Calculated properties

Calculations on a (311)-oriented cubic Al1 Ga7 P8 surface [F$\bar{4}$3m, No. 216] with DFT-r2SCAN yield a surface energy of 1.2 J/m². With DFT-r2SCAN, we obtain for the (112) surface of Mg4TiO5 [I4/mmm] a surface energy of 1.2 J/m². With r2SCAN+rVV10, we obtain for a (01$\bar{1}$2)-oriented trigonal In2 Se2 Zr1 surface [P$\bar{3}$m1, No. 164] a surface energy of 0.3 J/m². With DFT-r2SCAN, we obtain for a (0001)-oriented hexagonal B2 C14 Cs1 Li1 surface [P$\bar{6}$m2, No. 187] a surface energy of 0.3 J/m². With r2SCAN+rVV10, we obtain for a (10$\bar{1}$1)-oriented rhombohedral In9 O1 Sn7 Te15 surface [R3m, No. 160] a surface energy of 0.4 J/m². Calculations on the (112) surface of Ba2AuI3 [P21/m] with r2SCAN+rVV10 yield a surface energy of 0.4 J/m². Calculations on a (110)-oriented cubic In7 Pd16 Y6 surface [Fm$\bar{3}$m, No. 225] with DFT-r2SCAN yield a surface energy of 1.2 J/m². Calculations on a (010)-oriented orthorhombic Ge1 Sc2 Te1 surface [Cmcm, No. 63] with DFT-r2SCAN yield a surface energy of 0.1 J/m². With r2SCAN+rVV10, we obtain for a (110)-oriented tetragonal In7 Mo1 Sb16 Sn4 Zn4 surface [P$\bar{4}$, No. 81] a surface energy of 0.7 J/m². Calculations on the (01-1) surface of Bi8In3IrTa3SbO28 [P1] with DFT-r2SCAN (remark: may be polar) yield a surface energy of 0.9 J/m². Calculations on the (01-11) surface of Ta2Ru4SnGe [P-3m1] with DFT-r2SCAN (remark: perhaps lowered by a distortion) yield a surface energy of 1.8 J/m². Calculations on the (110) surface of PbZn8Be23Te32 [P-42m] with DFT-r2SCAN yield a surface energy of 0.3 J/m². With r2SCAN+rVV10, we obtain for the (11-1) surface of CaAc2ZrTe6 [P21/c] a surface energy of 0.6 J/m². With DFT-r2SCAN, we obtain for the (100) surface of Hf3N4 [Fd-3m] (remark: may be polar) a surface energy of 2.4 J/m². With DFT-r2SCAN, we obtain for the (11-22) surface of Hf7N [P63/mmc] a surface energy of 2.1 J/m². With DFT-r2SCAN, we obtain for the (001) surface of Ta3Ru8Al5 [P4/mmm] a surface energy of 2.8 J/m². With r2SCAN+rVV10, we obtain for the (100) surface of CuHgBeAlTe4 [Pc] a surface energy of 0.4 J/m². With r2SCAN+rVV10, we obtain for a (01$\bar{1}$3)-oriented trigonal Pb2 Ra1 Se2 Te1 surface [P$\bar{3}$m1, No. 164] a surface energy of 0.4 J/m². Calculations on a (001)-oriented tetragonal Al13 Ti5 Zr2 surface [P4/mmm, No. 123] with DFT-r2SCAN yield a surface energy of 1.6 J/m². With DFT-r2SCAN, we obtain for a (10$\bar{1}$)-oriented triclinic Ag2 Al3 Ga1 Na2 O8 surface [P1, No. 1] a surface energy of 1.3 J/m². Calculations on the (100) surface of K2Sn2O3 [Pnma] with DFT-r2SCAN yield a surface energy of 0.1 J/m². Calculations on a (011)-oriented triclinic Cr1 Ge6 In14 S28 surface [P1, No. 1] with DFT-r2SCAN yield a surface energy of 0.2 J/m². Calculations on the (101) surface of Cs3PS4 [Pnma] with DFT-r2SCAN yield a surface energy of 0.2 J/m². Calculations on the (001) surface of Ca3GeO [Pnma] with DFT-r2SCAN yield a surface energy of 0.8 J/m². Calculations on a (111)-oriented cubic Gd2 O7 Pd2 surface [Fd$\bar{3}$m, No. 227] with DFT-r2SCAN (remark: may be polar) yield a surface energy of 1.5 J/m². Calculations on the (102) surface of Mn2Ni2Sn3 [Pnma] with DFT-r2SCAN yield a surface energy of 1.1 J/m². With DFT-r2SCAN, we obtain for a (31$\bar{1}$)-oriented monoclinic Ag2 As3 Ca1 Ge1 Si6 Y7 surface [Cm, No. 8] a surface energy of 1.1 J/m². With DFT-r2SCAN, we obtain for the (110) surface of La2Lu10Mg9Ga4Ge5Ta2O48 [I-4] (remark: may be polar) a surface energy of 1.5 J/m². Calculations on a (110)-oriented monoclinic Al2 Hg1 O6 Si1 surface [C2, No. 5] with DFT-r2SCAN yield a surface energy of 0.9 J/m². Calculations on the (10-14) surface of Sr3Ir2O9 [R-3c] with DFT-r2SCAN yield a surface energy of 0.7 J/m². With DFT-r2SCAN, we obtain for a (01$\bar{1}$1)-oriented trigonal P1 Re1 Si1 surface [P3m1, No. 156] (remark: may be polar) a surface energy of 1.9 J/m². Calculations on the (201) surface of PdHf7O16 [P1] with DFT-r2SCAN (remark: may be polar) yield a surface energy of 1.4 J/m².